Relaxed structures from a DFT study of the recoil ejection of H from the surface of initially bare Mo(110), then modified (added H: 10.7 per nm²)

They can include metastable forms, forms that only their symmetry keeps from distorting, and reference structures, such as a clean host or a free molecule. Many lattices were held, and may come from another functional. Learned potentials proposed many of the starting structures, and made any amorphous part.

A slab (9 H and 60 Mo atoms), relaxed in r2SCAN with the first 24 atoms held:
69
Lattice="10.4275 0 0 -3.7918 8.0437 0 0 0 23.9" pbc="T T F"
Mo 1.422 0.67 2
Mo 6.636 0.67 2
Mo -0.948 2.011 2
Mo 4.266 2.011 2
Mo 1.896 3.352 2
Mo 7.11 3.352 2
Mo -0.474 4.692 2
Mo 4.74 4.692 2
Mo -2.844 6.033 2
Mo 2.37 6.033 2
Mo 0 7.373 2
Mo 5.214 7.373 2
Mo 0 0 4.223
Mo 5.214 0 4.223
Mo 2.844 1.341 4.223
Mo 8.058 1.341 4.223
Mo 0.474 2.681 4.223
Mo 5.688 2.681 4.223
Mo -1.896 4.022 4.223
Mo 3.318 4.022 4.223
Mo 0.948 5.363 4.223
Mo 6.162 5.363 4.223
Mo -1.422 6.703 4.223
Mo 3.792 6.703 4.223
Mo 1.423 0.671 6.448
Mo -0.947 2.011 6.446
Mo 4.264 2.011 6.449
Mo 7.111 3.352 6.448
Mo -0.476 4.692 6.449
Mo 4.741 4.692 6.446
Mo 2.371 6.033 6.448
Mo 0.001 7.373 6.446
Mo 5.212 7.373 6.449
Mo 6.636 0.672 6.452
Mo 1.896 3.353 6.452
Mo -2.844 6.035 6.452
Mo 0 0.001 8.695
Mo 2.852 1.324 8.682
Mo 8.065 1.331 8.68
Mo 0.476 2.669 8.68
Mo 5.688 2.683 8.695
Mo -1.887 4.005 8.682
Mo 3.325 4.013 8.68
Mo 6.164 5.35 8.68
Mo 0.948 5.364 8.695
Mo -1.415 6.694 8.68
Mo 3.8 6.686 8.682
Mo 1.424 8.031 8.68
Mo 6.668 0.595 10.824
Mo 1.455 0.654 10.84
Mo 4.267 1.976 10.838
Mo 1.928 3.276 10.824
Mo 7.143 3.335 10.84
Mo -0.473 4.657 10.838
Mo 2.403 6.016 10.84
Mo 7.615 5.958 10.824
Mo 5.215 7.338 10.838
Mo -0.934 1.985 10.88
Mo 4.754 4.666 10.88
Mo 0.014 7.347 10.88
H -0.251 0.532 11.917
H 4.942 0.542 11.935
H 7.81 1.892 11.936
H 0.202 3.223 11.935
H 5.437 3.213 11.917
H 3.07 4.573 11.936
H 0.697 5.894 11.917
H 5.89 5.904 11.936
H -1.67 7.254 11.936
